Ag2MgSiS4 (I-42m), electrons / r2SCAN + spin-orbit coupling / maximum S²σ/τ at 300 K: 2.1 ×10¹⁰ W/(m K² s) / maximum S²σ/τ at 600 K: 5.6 ×10¹⁰ W/(m K² s) / maximum S²σ/τ at 900 K: 10 ×10¹⁰ W/(m K² s)
CsSr2Nb3O10 (P4/mmm), holes / HSE06 + spin-orbit coupling / maximum S²σ/τ at 300 K: 24 ×10¹⁰ W/(m K² s) / maximum S²σ/τ at 600 K: 41 ×10¹⁰ W/(m K² s) / maximum S²σ/τ at 900 K: 51 ×10¹⁰ W/(m K² s)
As$_{5}$Te$_{7}$I (Cm, No. 8), hole-type charge carriers / r2SCAN + spin-orbit coupling (remark: The undoped crystal's own electrons and holes change the coefficient by 10 μV/K or more up to 10¹⁹ per cm³ at 600 K and up to 10²⁰ at 900 K, and the second set's often at heavier doping and lower temperature too. Those values, of which some even have their sign reversed, hang on the gap, and on giving electrons and holes the same relaxation time. r2SCAN usually makes a gap too narrow. HSE06 gives these bands a gap of 0.57 eV) / maximum S²σ/τ at 300 K: 11 ×10¹⁰ W/(m K² s) / maximum S²σ/τ at 600 K: 17 ×10¹⁰ W/(m K² s) / maximum S²σ/τ at 900 K: 21 ×10¹⁰ W/(m K² s)
RhCuS$_{2}$ (R-3m, No. 166), hole-type charge carriers / r2SCAN + spin-orbit coupling (remark: The undoped crystal's own electrons and holes change the coefficient by 10 μV/K or more up to 10¹⁸ per cm³ at 600 K and up to 10¹⁹ at 900 K, and the second set's often at heavier doping and lower temperature too. Those values, of which some even have their sign reversed, hang on the gap, and on giving electrons and holes the same relaxation time. r2SCAN usually makes a gap too narrow. HSE06 gives these bands a gap of 1.65 eV) / maximum S²σ/τ at 300 K: 29 ×10¹⁰ W/(m K² s) / maximum S²σ/τ at 600 K: 65 ×10¹⁰ W/(m K² s) / maximum S²σ/τ at 900 K: 91 ×10¹⁰ W/(m K² s)